Computed values

LiRaF3 (space group P63/mmc) was studied in HSE06, where its ε(0) equals 16.5.